| Compound | Symmetry | Method | Remark | Mixing enthalpy with respect to I4/mmm SnCd4SeTe4 and I4/mmm PbCd4SeTe4 [meV per atom] |
|---|---|---|---|---|
| SnPbCd8Se2Te8 | Cmmm, #65 | BLYP | doubtful: it includes the strain energy of another functional's geometry | -0.482 |